## Ca3H5Cl (Cmcm)
r2SCAN meta-GGA results
energy separation between the two highest valence bands: 1.11 eV

## Al2NiGd (Cmcm)
r2SCAN meta-GGA results
logarithmic volume derivative of the magnetic moment: -0.06
bulk modulus: 88.5 GPa

## PtCsAtO6 (P312)
r2SCAN meta-GGA results
formation energy from the elements: -0.68 eV/atom

## Sn4Pd4Sr3 (Immm)
r2SCAN meta-GGA results
σ_abs/V for a small spherical nanoparticle in water at λ = 400–700 nm: 32 μm²/μm³
σ_abs/V for a small spherical nanoparticle in water at λ = 700–1350 nm: 8.7 μm²/μm³

## Rb2SrNiF6 (Fm-3m)
r²SCAN+U results
magnetic moment: 0.00 μ_B/atom

## ScMg2Au8 (C2/m)
r2SCAN meta-GGA results
unscreened free-carrier plasma energy ħω_p: 5.01 eV
smallest principal Drude plasma energy ħω_p: 4.85 eV
LSPR quality factor −ε′/ε″ (λ = 633 nm): 0.65
solar absorptance α_s (opaque): 33 %
luminous transmittance T_lum for a 10 nm thin film: 25 %
width of the hyperbolic frequency range: 0.00 eV

## IrRuNb2 (P4/mmm), iridium-193 Mössbauer spectra
r2SCAN meta-GGA results
chemical isomer shift of Ir relative to iridium metal: 1.47 mm/s

## SrScPd (P4/nmm)
r2SCAN meta-GGA results
N(E_F): 0.91 per eV per atom

## Ca7Pd2Ag2 (Imm2)
r2SCAN meta-GGA results
absorptive part of the interband relative permittivity at 0.5 eV: 68
absorptive part of the interband relative permittivity at 0.75 eV: 41
absorptive part of the interband relative permittivity at 1 eV: 39
absorptive part of the interband relative permittivity at 1.25 eV: 28
absorptive part of the interband relative permittivity at 1.5 eV: 17
absorptive part of the interband relative permittivity at 2 eV: 6.6

## Zn6Cu2Ni (P-3m1)
r2SCAN meta-GGA results
N(E_F): 0.22 per eV per atom

## Ca4In3Al (P4/mmm)
r2SCAN meta-GGA results
absorptive part of the interband relative permittivity at 3 eV: 8.3
absorptive part of the interband relative permittivity at 5 eV: 5.1

## In5PdHf (P4/mmm)
r2SCAN meta-GGA results
ρλ along the worst axis: 25.6 ×10⁻¹⁶ Ω m²

## Pt7Ru5 (Cm)
r2SCAN meta-GGA results
Bader partial charge averaged over Ru sites: 0.34 e
Bader partial charge averaged over Pt sites: -0.24 e

## Ga2Se2S (Imm2)
r²SCAN+rVV10 shifted to the HSE06 gap results
a-axis refractive index at 589 nm: 2.69
n_b(589 nm): 2.70
refractive index along the c axis at 589 nm: 2.70

## RbMgPuTe3 (P21/m)
r²SCAN+rVV10 results
number of electrons in occupied 4p states per Rb atom: 6.0
occupied Rb 4p band center relative to the valence band maximum: -11.56 eV
number of electrons in occupied 6d states per Pu atom: 2.1
number of electrons in occupied 5f states per Pu atom: 5.3
occupied Pu 5f band center relative to the valence band maximum: -0.94 eV
number of electrons in occupied 5s states per Te atom: 1.7

## ZnIrLa2C (P4/mmm)
r2SCAN meta-GGA results
Bader partial charge averaged over La sites: 1.48 e
Bader partial charge averaged over Ir sites: -0.79 e
Bader partial charge averaged over Zn sites: -0.89 e
Bader partial charge averaged over C sites: -1.29 e

## RhMnZr2 (Fm-3m)
r2SCAN meta-GGA results
μ_Zr: -0.44 μB
μ_Mn: 3.36 μB
μ_Rh: 0.36 μB

## Sc3La2Ge4 (P2_1/c)
r2SCAN meta-GGA results
number of electrons in occupied 5d states per La atom: 2.2
occupied La 5d band center relative to the Fermi level: -2.32 eV
number of electrons in occupied 4f states per La atom: 0.2
occupied La 4f band center relative to the Fermi level: -1.51 eV
number of electrons in occupied 3d states per Sc atom: 1.7
occupied Sc 3d band center relative to the Fermi level: -1.63 eV

## WMnSrBaO6 (F-43m)
r²SCAN+U shifted to the HSE06 gap results
threshold energy for direct absorption of 10 per micrometer: 4.65 eV
absorption coefficient at 589 nm from direct transitions: 0.00 per μm
ideal PCE at 0.5 μm absorber thickness (direct transitions only): 2.5 %

## ZrS2IBr (P-1)
r²SCAN+rVV10 results
formation energy from the elements: -1.24 eV/atom

## FeAg2GeS4 (I-4)
r2SCAN meta-GGA results
separation of the two highest valence bands in the VBM spin channel: 0.49 eV

## Al2NiLi3O6 (P-1)
r²SCAN+U shifted to the HSE06 gap results
calculated energy difference ΔE (absorption onset minus band gap): 0.19 eV
threshold energy for direct absorption of 10 per micrometer: 3.79 eV
absorption coefficient at 589 nm from direct transitions: 0.00 per μm
ideal PCE at 0.5 μm absorber thickness (direct transitions only): 6.5 %

## In2CoZr6 (P-62m)
r2SCAN meta-GGA results
J_s: 0.097 T
spin polarisation at the Fermi level: -7 %

## Ir2Rh3Ba2B4 (Fmmm)
r2SCAN meta-GGA results
nearest-neighbour bond length d(Ir–B): 2.15 Å
nearest-neighbour bond length d(Rh–B): 2.19 Å
nearest-neighbour bond length d(Ba–B): 3.13 Å

## Al2Mg2Te5 (P-3m1)
r²SCAN+rVV10 results
number of electrons in occupied 3p states per Al atom: 1.8
number of electrons in occupied 5s states per Te atom: 1.8
occupied Te 5s band center relative to the valence band maximum: -11.09 eV
number of electrons in occupied 5p states per Te atom: 4.8
occupied Te 5p band center relative to the valence band maximum: -2.53 eV

## Zn2Ir3Mn (Cmmm)
r2SCAN meta-GGA results
calculated band-gap energy (incl. SOC): 0.00 eV

## Ga2NiLa2 (C2/m)
r2SCAN meta-GGA results
ρλ along the worst axis: 44.0 ×10⁻¹⁶ Ω m²

## Sc8CO3S3 (R-3m)
r2SCAN meta-GGA results
intraband plasma frequency: 2.33 eV
rms electron group velocity at E_F: 2.90 ×10⁵ m/s
ρλ: 28.7 ×10⁻¹⁶ Ω m²
minimum plasma frequency: 1.95 eV
max. plasma freq.: 2.50 eV
ρ_0λ along the best axis: 25.4 ×10⁻¹⁶ Ω m²

## Ni21Ce2B6 (Fm-3m)
r2SCAN meta-GGA results
unscreened free-carrier plasma energy ħω_p: 2.58 eV
lowest bulk plasmon energy: 11.32 eV
LSPR quality factor −ε′/ε″ (λ = 633 nm): 0.17
solar absorptance α_s (opaque): 40 %
luminous transmittance T_lum for a 10 nm thin film: 22 %
mean imaginary dielectric constant ε₂ due to interband transitions at wavelengths of 800 to 2500 nm: 48

## Fe6Ge2N (P4/mmm)
r2SCAN meta-GGA results
colour parameter L*: 79
color coordinate a*: 2
b* coordinate in CIELAB colour space: 1
chroma in the CIE L*a*b* colour space: 2

## Mo4NbSc (F-43m)
r2SCAN meta-GGA results
elastic constant C11: 274 GPa
elastic constant C12: 163 GPa
elastic constant C44: 77.3 GPa

## C2H8Co2O8P2 (P2_1/c)
HSE06 hybrid DFT results
calculated energy band gap: 4.72 eV